Computed values

MgAg2Al2 (C2/m), +1.2% biaxial strain in the (001) plane / DFT-LDA / density of states within about 0.2 eV of the Fermi level: 0.247 states/eV per atom / mean in-plane stress, positive in tension: 1.017 GPa
Cu2CoBr4 (I-42m) / DFT (PBEsol) / hole mass (harmonic mean over directions): 1.320 m_e / shear modulus (Hill average): 11.83 GPa / Young's modulus (Hill average): 30.64 GPa / elastic constant C11: 34.14 GPa / elastic constant C12: 19.33 GPa / elastic constant C13: 20.97 GPa
Ag2CdSiS4 (I-42m) / DFT (PBEsol) / bulk modulus: 69 GPa
YAgTe2 (P2/m) / DD-RSH-CAM+SOC / calculated smallest direct gap: 1.671 eV
V2TaSn (Cmcm), -1.5% biaxial strain in the (001) plane / HSE06 hybrid DFT (remark: without LO-TO splitting) / highest zone-center phonon frequency: 306 cm⁻¹
eta-AuSn4 (Ccce), +0.8% uniaxial strain along [001] / r2SCAN meta-GGA (remark: without LO-TO splitting) / highest zone-center phonon frequency: 135 cm⁻¹
MgCdZn3SSe4 (Cm) / CAM-B3LYP / bulk modulus: 61 GPa
alpha′-Ag3In / DFT-LDA (remark: without LO-TO splitting) / highest zone-center phonon frequency: 165 cm⁻¹
Ti4RuPd (P4/mmm), -1% biaxial strain in the (001) plane / DFT (PBEsol) / energy relative to the unstrained cell: 2.607 meV/atom / mean in-plane stress, positive in tension: -2.650 GPa
NiInSn (I4/mmm) / PBEsol+DMFT / calculated band gap: 0.00 eV
CdZn3Si2O8 (R-3m) / r2SCAN meta-GGA / mean electron effective mass: 0.32 electron masses
La2Rh3Ge (R-3m), -4.5% biaxial strain in the (0001) plane / optB88-vdW / density of states within about 0.2 eV of the Fermi level: 0.607 states/eV per atom
Hf2Nb3V3S12 (P1) / r2SCAN meta-GGA / formation energy: -1.22 eV per atom
rhombohedral antimony (R-3m), +1% biaxial strain in the (11-20) plane / SevenNet-l3i5 (machine-learned potential) / energy relative to the unstrained cell: 1.202 meV/atom / mean in-plane stress, positive in tension: 0.593 GPa
In3P2As (P-3m1), -1% uniaxial strain along [0001] / r2SCAN meta-GGA / lattice constant a: 3.932 Å / lattice constant c: 9.585 Å / density: 6.228 g/cm³ / mean distance to the nearest neighbour: 2.756 Å / shortest distance from P to its first shell of neighbours: 2.735 Å / longest distance from P to its first shell of neighbours: 2.762 Å
Ti2ZnSn (P4/mmm) / r2SCAN+SOC / volume: 17.2 Å³ per atom